Calculated properties

Sc- and W-codoped o-ZrO₂ (Pca2₁), Sc at 6.25% and W at 3.12% of the cation sublattice, zero stress, one Zr₂₉Sc₂WO₆₄ special quasirandom structure (SQS)
functional: LDA
ε_r^S (static, mean): 25.0
κ along the long axis a (static, fixed strain): 21.5
low-frequency dielectric constant along [010], clamped cell: 27.3
clamped static relative permittivity along the polar axis c: 26.3

AlN (aluminum nitride), Ca(Al), charge 0, spin 1/2, about Cs symmetry, nucleus: Al with 4 N at 1.87 to 1.90 Å, 4.53 Å from the atom with the most spin, mean of 2 alike
functional: DD-PBE0 on HSE06 geometries
remark: the isotropic part lacks core polarization
a_iso(²⁷Al): 2.56 MHz
axial part b of the aluminum-27 hyperfine interaction (A∥ = A_iso + 2b): 1.65 MHz

H-terminated Si(100)-(2×1) (one H per dimer atom), band of the skeletal bend at C bonded to two C and O (mixed with the rock of CH3 bonded to C; C-C stretch of CH bonded to two C; the highest in wavenumber of 4 such; 2 modes per cell) at the reacting site after the step Si-H* + Ir(acac)3 → Si-Ir(acac)2* + Hacac, slab model with a cell area of 1.2 nm²
functional: r2SCAN+rVV10
remark: the product may have lower forms
ω_harm (intensity-weighted mean): 945 cm-1

beta-Si₃N₄ (0001) (clean surface), C atom (in C5H5; bonded to H and 2 C, and to Si of the surface) of reacted MgCp2 (split into C5H5Mg (on N and Si) and C5H5 (on Si)), adsorbed at an areal density of 0.67/nm²
functional: PBEsol ΔSCF on r2SCAN+rVV10 geometries
remark: not checked against measurements; the surface is metastable, as it has a lower form; other products may be lower
C 1s BE shift from Cp2Mg vapor (reference atom: C bonded to H, 2 C and Mg): -0.43 eV

GaN (gallium nitride), Zn(Ga)-F(N) complex, charge 0, spin 1/2, about C1 symmetry, nucleus: Ga with 4 N at 1.94 to 1.95 Å, 3.15 Å from the atom with the most spin
functional: DD-PBE0 on HSE06 geometries
remark: this charge is never the stable one; the isotropic part lacks core polarization
⁶⁹Ga isotropic hyperfine coupling: 73.6 MHz
⁶⁹Ga anisotropic hyperfine parameter b (A∥ = a + 2b): 3.06 MHz

AlH₂(C5H7O2) on the Al-terminated NiAl(100) surface, acac: acetylacetonate
functional: RPBE//rev-vdW-DF2
remark: the same calculation in rev-vdW-DF2 missed its lab check; a bond is so stretched that an adsorbate may be little more than its pieces
adsorption energy (negative values indicate binding): -1.98 eV
formation energy relative to Al(s), CH₄(g), H₂O(g) and H₂(g): 3.20 eV

amorphous ternary oxide containing indium and gallium in a mole ratio of 1 to 5, Ga atom (bonded to 5 O at 1.86 to 2.13 Å), defect-free quenched configuration #7
functional: LAK on r2SCAN geometries
remark: such values missed their lab check; a learned potential made the glass; the sign means little, as η is near 1
nuclear quadrupole coupling constant C_Q of ⁷¹Ga: -14.0 MHz

the reaction Co(PF3)2* → Co(PF3)* + PF3* on Co/Si-terminated CoSi2(110)
functional: RPBE//rev-vdW-DF2
remark: this method puts whole depositions too far uphill
ΔE of reaction with adsorbates at infinite separation: -1.59 eV

H₂F₃⁻-mediated Si–N bond scission in the SiCN model cluster Si(CH₃)(OH)₂-NHSiH₃ in water, 3 additional explicit water molecules, 1 M etchant, associative mechanism
functional: ωB97M-V/C-PCM//B3LYP-D4
remark: this method missed its lab check; the change with temperature is unreliable; ωB97M-V's Si-N barriers are far below those from measured etch rates
log10 of the pseudo-first-order Eyring rate constant per bond in s⁻¹ at 80 °C and 1 mol/L etchant: 1.3

triclinic ordered GeSe₀.₇₅S₀.₂₅ (No. 2), Ca(Ge), ordered alloy, host site 2i (neighbors: 1 × S, 2 × Se, ⟨d⟩ = 2.53 Å)
functional: r2SCAN+rVV10 with HSE06 band edges
stable dopant charge state q (the only one): 0.00 e

unmodified rhodium (111), ordered monolayer of the carboxylic acid C7HF5O2 (R-COOH → RCOO* + ½ H2, R = pentafluorophenyl), Γ = 3.22 molecules nm⁻², 2/cell
functional: rev-vdW-DF2
remark: this kind of calculation missed its lab check; such tilts were far too large
tail tilt ⟨θ⟩ from the surface normal: 2.5 °

gas-phase ligand exchange between SiHCl(CH₃)₂ and AlH₃ to form SiH₂ClCH₃ and AlH₂(CH₃)
functional: CCSD(T)//ωB97X-D3(BJ)
remark: not checked against measurements
enthalpy of the singlet transition state relative to the separated reactants at 298 K: 83.5 kJ/mol

the reaction Ti(N(CH3)2)3(Cp)* → Ti(N(CH3)2)2(Cp)* + N(CH3)2* on Si-terminated C54-TiSi2(111) precovered with 17.6 Ti per nm², 1.82 nm² cell
functional: RPBE//rev-vdW-DF2
remark: the surface itself rearranges
E_a,app (from the gas-phase reactant): -0.24 eV

Pd2Si (P-62m), Mo migration by the vacancy mechanism, on Pd's site, paired with a vacancy of Pd
functional: PBEsol on r2SCAN geometries
remark: the same calculation in r2SCAN missed its lab check
activation energy for diffusion with a frozen-in vacancy concentration: 1.40 eV

hydroxylated anatase TiO₂(001) at a terminal OH coverage of 4.7 nm⁻², C atom (in C8H19O3Ti; bonded to O and 3 C; one of 2 alike) of the adsorbed product of the step O-Ti(OtBu)3* + H2O → O-Ti(OH)(OtBu)2* + tBuOH (earlier: Ti(OtBu)4 binds at O-H and loses OtBu as tBuOH), adsorbed at an areal density of 0.78/nm²
functional: r2SCAN+rVV10
remark: the real surface's full reconstruction is left out; the product may have lower forms
C–O bond length: 1.43 angstrom
minimum bond distance r_min(C–C): 1.52 angstrom
longest C–C bond: 1.53 angstrom
height above the topmost non-hydrogen atom of the adsorbate-free surface: 3.1 angstrom

α-cristobalite SiO2(101) with 4.9 single silanols per nm², band of the torsion of OH bonded to Hf (mixed with the bend of OH bonded to Hf and Si; one mode per cell) at the reacting site after the step O-HfCl2(OH)* + H2O → O-HfCl(OH)2* + HCl (earlier: HfCl4 binds at O-H and loses Cl as HCl, then H2O replaces the grafted group's Cl with OH, releasing HCl), 1.6 nm² cell
functional: GGA-PBEsol
remark: not checked against measurements; the product may have lower forms; less sure, as it couples to atoms that were held
integrated IR absorption intensity per cell, polarised along the surface normal: 40 km/mol

hexagonal Ti₂AlC (titanium aluminum carbide) (No. 194), Ptᵢ diffusion
functional: RPBE on r2SCAN geometries
remark: not checked against measurements
barrier to migration parallel to the (001) plane: 0.42 eV
E_m (3D), upper bound: 8.63 eV
solution energy at the highest saddle point, relative to bulk Pt: -0.32 eV

amorphous In-Ga-Zn oxide (In:Ga:Zn = 2:1:3), In atom (bonded to 4 O and 1 H; to 5 O without the defect; 2.08 Å from the defect) at an O vacancy holding one H (charge +1; as H on metal; the missing O was bonded to 3 In; nearest metals In at 2.1 Å, In at 2.2 Å, In at 2.6 Å, Ga at 2.7 Å and Ga at 3.2 Å)
functional: r²SCAN
remark: not checked against measurements; a learned potential made the glass; without the cell's charged background, about 0.2 eV higher per unit of positive charge; with the core hole its sign may differ
initial-state In 1s binding energy relative to the average for indium in the defect-free film: 0.31 eV
initial-state In 1s core-level shift (CLS) from the same atom's binding energy in the pristine structure: 0.49 eV

initially bare monoclinic HfO2(-111), then modified (O replaced by 2 Cl: 0.8 per nm²), recoil ejection of HfCl from the surface, kick along the outward normal to the group HfCl as a whole with ligands that it shared with its neighbours, which has 6 Hf-O and 1 Cl-Hf bonds to the surface and whose Hf lies 2.45 Å below the highest atom, 1.31 nm² cell at 0 K, one trajectory after a recoil of 19.76 eV, the departing fragment being the kicked atoms with any ligands that hung on them, less any that have broken away
functional: r2SCAN molecular dynamics
normal kinetic energy of the departing fragment at 115.48 fs: 5.99 eV
normal kinetic energy of the departing fragment at 136.21 fs: 4.60 eV
normal kinetic energy of the departing fragment at 161.86 fs: 3.48 eV
normal kinetic energy of the departing fragment at 194.52 fs: 2.75 eV
normal kinetic energy of the departing fragment at 226.91 fs: 2.96 eV
normal kinetic energy of the departing fragment at 256.91 fs: 3.14 eV

first intermediate in the aqueous cleavage of the Si-O bond of Si(NH2)3-OSiH3 (a cluster model of silicon oxynitride) by H3PO4 with H3O⁺, 3 further explicit waters, etchant at 1 mol/L, its parts already together, associative path; at this point: adduct
functional: B3LYP-D4/C-PCM
internuclear distance of the scissile Si–O bond to the leaving group: 1.637 angstrom

cubic Nb (No. 229), Ta_Nb-O_i pair, 108-site supercell, pair separation 5.07 Å, 1 common host neighbor, O coordinated by 6 Nb
functional: RPBE on rescaled r2SCAN geometries
remark: not checked against measurements
binding energy (positive for attraction): 0.052 eV

α-Al₂O₃ (No. 167), Zn(Al)-Hf(Al) complex, charge +1, spin 1/2, about C1 symmetry, nucleus: O with 3 Al at 1.84 to 1.94 Å and 1 Zn at 1.91 Å, 3.08 Å from the atom with the most spin
functional: PBEsol on HSE06 geometries
remark: HSE06, which gave the structure, may spread the hole too far
isotropic ¹⁷O HFCC: -2.39 MHz
¹⁷O dipolar hyperfine coupling T (A∥ = a_iso + 2T): -9.07 MHz
e²qQ/h for ¹⁷O: 2.18 MHz
spin density integrated over the atom's Voronoi cell: 0.055 electrons

aqueous cleavage of the Si-O bond of Si(C₆H₅)(OH)₂-OSiH₃ (a cluster model of a low-k film or a silane's monolayer) by water (helped by H₃PO₄), 3 additional explicit water molecules, 1 M etchant, associative mechanism
functional: LC-ωPBE-D3(BJ)/SMD//B3LYP-D4
remark: this method missed its lab check; in ωB97M-V/SMD it lies below a neighboring minimum, so is no barrier from that side
free energy of the second transition state (2 hydrogen transfers) with respect to the isolated reactants at 25 °C: 77.4 kJ/mol
Gibbs free energy of TS3 (Si-O bond cleavage and H transfer) relative to the separated reactants at 25 °C: 75.1 kJ/mol

V_O + F near the interface of a-HfO₂ on a-SiO₂, distance from interface 1 into the amorphous HfO₂: 2.7 Å
functional: r²SCAN
remark: one site in one model; includes a wider rearrangement of the stack; not checked against measurements
E_B, positive when bound, relative to interstitial F 4.7 Å deep in amorphous HfO₂, E_F = E_CBM of amorphous HfO₂: 0.63 eV

reaction Ru(Me-amd)2(CO)2* → Ru(Me-amd)(CO)2* + Me-amd* on Ru(0001) precovered with 7.5 O per nm², 1.59 nm² cell, Me-amd: N,N'-dimethylacetamidinate
functional: RPBE//rev-vdW-DF2
remark: the barrier may be far too high, as the path may not begin at the reactant's lowest pose; the clean surface was searched harder than the layer; it binds differently on the clean surface
coverage-induced shift of the transition-state energy from its clean-surface value, both relative to the gas phase: 2.78 eV

CuCl adsorbed on the C₂H₅-precovered Al-terminated θ-CuAl₂(001) surface (6.2 C₂H₅/nm²), periodic surface cell of 1.46 square nanometres
functional: r2SCAN+rVV10//rev-vdW-DF2
remark: the same calculation in rev-vdW-DF2 missed its lab check on clean surfaces; the surface itself rearranges; an adsorbed state may be short-lived; the layer has a lower arrangement that the search missed
change in adsorption energy relative to the clean surface (positive = weaker binding): 0.64 eV

an intermediate of the gas-phase ligand exchange Hf(CH3)2Cl2 + Al(CH3)3 → Hf(CH3)3Cl + Al(CH3)2Cl, singlet, with both the old and the new bonds, off the path
functional: PW6B95-D3(BJ)//ωB97X-D3(BJ)
remark: not checked against measurements
ΔH(298 K) relative to separated reactants: -59.6 kJ/mol

B on W's site in amorphous W64B20N16, mean over sites
functional: r²SCAN
remark: not checked against measurements; a learned potential made the glass; sites were chosen for an easy hop of the host's atom
vacancy-mediated migration barrier into an adjacent W vacancy: 0.81 eV

amorphous ternary oxide containing gallium and zinc in a mole ratio of 1 to 1, Zn atom (neighbours O at 1.97, 2.00 and 2.00 Å; H at 1.57 Å; nearest metal Ga at 2.70 Å; 1.57 Å from the defect) at an O vacancy holding one H (charge -1; as H on metal; the missing O was bonded to 1 Ga and 3 Zn; nearest metals Zn at 1.7 Å, Ga at 1.7 Å, Zn at 1.8 Å, Zn at 2.1 Å and Zn at 3.7 Å)
functional: HSE06 on r2SCAN geometries
remark: such values missed their lab check; a learned potential made the glass; it may ionize in a larger cell; metals trap two of the electrons
nuclear quadrupole coupling constant C_Q of ⁶⁷Zn: 31.4 MHz
η (EFG): 0.72

S replacing Al at the Σ = 3 (112)[1-10] symmetrical tilt grain boundary in Cu3Au-type Al₃Sc, 0.61 solute atoms/nm²
functional: r²SCAN
remark: not checked against measurements
minimum E_seg with respect to an equivalent bulk Al₃Sc site (negative if bound): -1.53 eV

aqueous cleavage of the Zn-O bond of Zn(OH)(H2O)2-OIn(OH)2(H2O) (a cluster model of an oxide of In, Ga, Zn or Sn, such as IGZO or ITO) by H2O2 (keeping its O-O bond), 3 additional explicit H₂O, etchant at 1 mol L⁻¹, path starting with binding of the new group at the metal center
functional: ωB97M-V/SMD//B3LYP-D4
remark: this method missed its lab check; includes the metal's uptake of water; the metal may hold too few waters; forms with a further bridge, which can be much lower, were left out
G(product complex) − G(separated reactants) at 25 °C: 3.4 kJ/mol

gas-phase reaction Hf(CH3O)3Cp + Si(OH)3(Si(OH)3) → Hf(Si(OH)3)(CH3O)2Cp + Si(OH)3(OCH3), second reactant: a molecular model of an oxygen vacancy, which is an Si-Si bond; surface modeled: silica
functional: PBE0-D3(BJ) on a saddle from the learned potential OrbMol-v2
remark: not checked against measurements; DFT didn't confirm this saddle
TS electronic energy relative to the isolated reactants (singlet surface, step 2 of 2): -1.3 kJ/mol